Calculated properties

the isolated neutral O–Sn diatomic system (lowest-lying state found, unrestricted orbitals) was studied in scalar-relativistic r²SCAN, where its net number of unpaired spins (0.2 Å apart) equals 2, its net number of unpaired spins (0.25 Å apart) equals 2, its net number of unpaired spins (0.3 Å apart) equals 2, its net number of unpaired spins (0.35 Å apart) equals 2, its net number of unpaired spins (0.4 Å apart) equals 2 and its net number of unpaired spins (0.45 Å apart) equals 2.
the reaction Ir(cod)(Cp)* + O* → Ir(Cp)* + cyclo[CH(O)CH2CH2CHCHCH2CH2CH]* on Ir(111) (cod: 1,5-cyclooctadiene) was studied in harmonic transition-state theory on RPBE//rev-vdW-DF2 (remark: the path may rise further; only an estimate, as no saddle converged), where its log10 of the forward rate constant in s⁻¹ (200 °C, per site at unit coverages) equals 12.7, its log10 of the forward rate constant in s⁻¹ (300 °C, per site at unit coverages) equals 12.7, its log10 of the forward rate constant in s⁻¹ (400 °C, per site at unit coverages) equals 12.7 and its log10 of the backward rate constant in s⁻¹ (300 °C, per site at unit coverages) equals 4.5.
Within HSE06 on r²SCAN geometries, an O atom (bonded to 3 Ga; 2.48 Å from the defect) at an O vacancy (charge +2; the missing O was bonded to 3 Ga; nearest metals Ga at 2.3 Å, Ga at 2.4 Å, Ga at 2.7 Å, Ga at 3.0 Å and Ga at 3.3 Å) in amorphous Ga2O3 (remark: such values missed their lab check; a learned potential made the glass) is found to have a quadrupole coupling C_Q of ¹⁷O of 5.66 MHz.
Within PBEsol + dilute-defect thermodynamics with r²SCAN vibrations, a Mo vacancy in pentamolybdenum trisilicide (space group I4/mcm, #140) (site symmetry -42m, multiplicity 4) (remark: the same calculation in r2SCAN missed its lab check on diffusion in compounds) is found to have a log10 of the equilibrium concentration per lattice site at 400 °C (stoichiometric crystal) of -9.4, a log10 of the equilibrium concentration per lattice site at 400 °C (0.2 at.% excess Mo) of -11.8 and a log10 of the equilibrium concentration per lattice site at 400 °C (0.2 at.% excess Si) of -7.0.
Within RPBE on rescaled rev-vdW-DF2 geometries, Ni-substituted Al3Ta(110) (Al-terminated, one Al → Ni, site depth 4.0 Å) (remark: the same calculation in rev-vdW-DF2 missed its lab check on pure metals) is found to have a substitution energy (Ni taken from ferromagnetic solid Ni, Al returned to solid Al) of 0.56 eV.
CH3NH2(ads) → CH2NH2(ads) + H(ads) on IrAl(110) with mixed Al/Ir termination was studied in RPBE//rev-vdW-DF2, where its activation barrier from the adsorbed reactant equals 1.02 eV and its energy of the transition state relative to the gas-phase reactant equals 0.51 eV.
O at an interstitial site neighboring O at an interstitial site in zinc-blende Si0.5Ge0.5 (an ordered alloy, charge 0, atom: O with 1 Si at 1.61 Å and 1 Ge at 1.82 Å, part of the defect) was studied in PBEsol ΔSCF on r²SCAN geometries (remark: such values missed their lab check; one k-point can split like atoms by about 0.3 eV), where its core-level O 1s binding-energy shift (relative to interstitial O at charge 0) equals 0.19 eV.
Within r²SCAN+rVV10, initially bare amorphous-phase InGaZnO4 with 3.4 × 10¹⁴ S atoms/cm² incorporated in place of O (cell area 1.16 nm²) (remark: one patch of a glass that a learned potential made) is found to have a shift of the vacuum level from the unmodified surface (against the potential deep in the slab) of 0.14 eV.